DFT results

With HSE03, we obtain for Y2GeHfO7 (Cm, #8) a theoretical band gap of 5.61 eV.
Calculations on Cd3Zn3S5Se (P3m1, #156) with Stillinger-Weber (force field) yield an elastic tensor component C44 of 35.69 GPa, a ν_VRH of 0.275, a longitudinal sound speed in the polycrystalline material of 5.186 km/s, an aggregate shear-wave velocity V_S of 2.890 km/s and a Debye temperature derived from elastic moduli of 338.1 K.
Calculations on CdCl2-type NiCl2 (R-3m, #166) (-1.5% biaxial strain in the (0001) plane) with PBE+D3(BJ) (remark: without LO-TO splitting) yield a highest phonon wavenumber at q = 0 (without LO–TO splitting) of 265 cm-1.
Calculations on MnB2 (P6/mmm, #191) (-3.6% biaxial strain in the (11-20) plane) with AM05 (remark: not the ground state) yield a magnetization M of 0.56 μB/atom. Experiment gives unstrained MnB2 (AlB2 type, P6/mmm) a saturation moment per atom of 0.0633 μB.
Calculations on GeO2 (P-3m1) with PBE+D3 (remark: doubtful: it includes the strain energy of another functional's geometry) yield an energy relative to the rutile phase of 137.8 meV per atom.
Calculations on W3MoO12 (P4, #75) (-0.75% biaxial strain in the (001) plane) with MACE-MPA-0 (machine-learned potential) yield a strain energy of 0.762 meV per atom and an avg. in-plane stress (+ = tension) of -1.182 GPa.
With PW91, we obtain for Cd3In2GeO8 (Cm, #8) an electron effective mass m* of 0.12 m₀.
With r²SCAN, we obtain for GaAlP2 (P3m1, #156) (-2% uniaxial strain along [11-20]) a static dielectric constant of 10.4.
Calculations on CaPb (P4/mmm, #123) with LDA yield a mean atomic volume of 27.2 Å³ per atom.
With PBE, we obtain for CoAuGe2 (Pmn21, #31) (-1.5% uniaxial strain along [100]) a mean atomic volume of 16.0 Å³ per atom.
With PBEsol, we obtain for Fe2CoNi (P4/mmm) a magnetization M of 1.73 μB/atom.
With PBE, we obtain for BePdF6 (R-3, #148) (-1.2% biaxial strain in the (0001) plane) (remark: doubtful) an electron effective mass m* of 3.39 m₀.